First-principles data

MoO4Zn (P2/c, no. 13) by rev-vdW-DF2 -> formation energy -1.94 eV per atom; vs experimental value: MoO4Zn (P-1): formation enthalpy = -1139.7 kJ/mol
CuLaOSb (P4/nmm, no. 129) by anisotropic Eliashberg theory in r2SCAN -> anisotropic Migdal–Eliashberg critical temperature Tc calculated with r²SCAN 0.8 K
Ho3PS2 (Immm, no. 71) by Meep, on r2SCAN -> wire grid polarizer contrast ratio at 365 nm 9.0 dB, TM transmittance of the wire-grid polarizer at 365 nm 77 %
AlCNSi (Pmn21, no. 31), temperature: 600, bands: hse06, carriers: holes, doping: 19 by AMSET without the carriers' screening of phonons (r2SCAN's bands fitted to HSE06's, with spin-orbit coupling) -> p-type Seebeck coefficient S (10¹⁹ cm⁻³, 600 K, AMSET) 354 μV K⁻¹, p-type PF_max (AMSET, 600 K) 7.0 μW/(cm K²), maximum p-type power factor along the best axis at 600 K from AMSET 14.6 μW/(cm K²), AMSET peak σS² along the most favorable axis divided by σS² along the least favorable axis at equal p-type doping and 600 K 47.9, ZT_max (p-type, T = 600 K, κph assumed) 0.36
Ga2CS (I-42d) by r2SCAN with the gap of HSE06, with independent particles -> maximum principal index of refraction at λ = 1550 nm 2.67
Sb3Sn3Ti10 (P-62m, no. 189) by r2SCAN+rVV10 -> crystal density 6.65 g/cm^3, E_hull (compound itself excluded from the hull) 16 meV/atom, cohesive energy 4.75 eV per atom, DOS at the Fermi level 0.52 per eV per atom
ordered CuIn0.5Ga0.5Te2 (I-4, no. 82), temperature: 300, mass of: Te, mass: 79.0 by Boltzmann equation in r2SCAN+rVV10, with Te's mass set to 79 -> relative coherence contribution to the lattice thermal conductivity at 300 K (BTE, r2SCAN, one element's mass changed) 1.37 %, Γ_4ph/Γ_total of heat-carrying phonons at 300 K (r2SCAN, BTE, mass of one element changed) 13.7 %, phonon MFP at 50% κL accumulation at 300 K from the r2SCAN BTE with the atomic mass of one element modified 234.0 nm, lattice thermal conductivity along the a axis at 300 K from the Boltzmann transport equation in r2SCAN with the atomic mass of one element changed 8.26 W/(m K), b-direction κph at 300 K from the Peierls–Boltzmann equation at the r²SCAN level, with one element assigned a different atomic mass 8.26 W/(m K), lattice thermal conductivity along the c axis at 300 K (BTE, r2SCAN, one element's mass modified) 7.93 W/(m K)
Ca2Ga4O18Si5 (Cccm, no. 66) by r²SCAN -> bulk modulus K 117 GPa